1. ZrGeTe$_{3}$Se [Cmc2$_{1}$, orthorhombic]: r2SCAN+rVV10 Zr 4d orbital occupancy per atom 3.0, occupied Zr 4d band centre relative to the VBM -2.60 eV, Ge 4s orbital occupancy per atom 1.6, occupied Ge 4s band centre relative to the VBM -8.26 eV, Ge 4p orbital occupancy per atom 2.4, Te 5s orbital occupancy per atom 1.8
2. Sn$_{3}$Ni$_{3}$Mg$_{2}$ [P6$_{3}$/mcm, hexagonal]: r2SCAN meta-GGA maximum ρλ over the transport axes 13.2 ×10⁻¹⁶ Ω m²
3. AlHf$_{5}$ [Cmmm, orthorhombic]: r2SCAN meta-GGA Im ε$_{inter}$ at ħω = 3 eV 14, Im ε$_{inter}$ at ħω = 5 eV 9.4
4. Tl2MnSnTe4 [I-42m]: r2SCAN+rVV10 occupied Sn 5s band centre relative to the VBM -7.99 eV, Sn 5p orbital occupancy per atom 2.3, Te 5s orbital occupancy per atom 1.8, occupied Te 5s band centre relative to the VBM -10.79 eV, Te 5p orbital occupancy per atom 4.4, occupied Te 5p band centre relative to the VBM -2.14 eV
5. Au$_{6}$MgY$_{5}$ [Immm, orthorhombic]: r2SCAN meta-GGA elastic constant C$_{44}$ 30.2 GPa, elastic constant C$_{55}$ 29.3 GPa, elastic constant C$_{66}$ 26.8 GPa
6. AlZr$_{5}$ [P4/mmm, tetragonal]: r2SCAN meta-GGA V/N 22.0 Å³ per atom
7. SiH2Cl2 [Fdd2]: HSE06 hybrid DFT theoretical energy band gap 6.59 eV
8. AgGeTeSe [P4mm, tetragonal]: r2SCAN+rVV10 EFG tensor eigenvalue V$_{zz}$ for Te -35.8 ×10²¹ V/m², asymmetry parameter of the electric field gradient at Te 0.00, EFG tensor eigenvalue V$_{zz}$ for Se 17.5 ×10²¹ V/m², asymmetry parameter of the electric field gradient at Se 0.00
9. Rh$_{3}$Co$_{2}$Ca$_{2}$B$_{4}$ [Fmmm, orthorhombic]: r2SCAN meta-GGA DOS(E$_{F}$) 0.38 per eV per atom
10. double perovskite NbScBa$_{2}$O$_{6}$: r2SCAN meta-GGA average Bader volume of Ba 21.7 Å³, average Bader volume of Sc 8.3 Å³, average Bader volume of Nb 8.8 Å³, average Bader volume of O 13.2 Å³
11. VTiB$_{2}$ [Amm2, orthorhombic]: r2SCAN meta-GGA Im ε$_{inter}$ at ħω = 0.5 eV 16, Im ε$_{inter}$ at ħω = 0.75 eV 17, Im ε$_{inter}$ at ħω = 1 eV 22, Im ε$_{inter}$ at ħω = 1.25 eV 21, Im ε$_{inter}$ at ħω = 1.5 eV 24, Im ε$_{inter}$ at ħω = 2 eV 19
12. Ga$_{3}$RhRu$_{2}$ [P4/mmm, tetragonal]: r2SCAN meta-GGA maximum ρλ over the transport axes 13.1 ×10⁻¹⁶ Ω m²
13. MoTa$_{7}$ [R-3m, rhombohedral]: r2SCAN meta-GGA real permittivity ε′ at 633 nm -2.5, imaginary part of the dielectric function at 633 nm 12
14. PuRh$_{3}$O$_{6}$ [Cmmm, orthorhombic]: HSE06 hybrid DFT theoretical energy band gap 0.00 eV
15. MgSn2O2(PO4)2 [Fdd2]: r2SCAN meta-GGA CBM effective mass 0.45 m_e
16. ZnRh$_{3}$La$_{4}$ [Pmm2, orthorhombic]: r2SCAN meta-GGA Zn 3d orbital occupancy per atom 9.9, mean energy of the filled zinc 3d states measured from the Fermi level -7.44 eV